First-principles data

At the r²SCAN level, Mn2Co8Ir10B [P-6m2] shows a bulk modulus of 248 GPa. According to r²SCAN, Co3Ir [P2/m] has a bulk modulus of 225 GPa. At the r²SCAN+rVV10 level, Cs2ZnO2 [I4/mmm] shows a bulk modulus of 29 GPa. According to r²SCAN+rVV10, SrHf2N3 [P-3m1] has a bulk modulus of 201 GPa.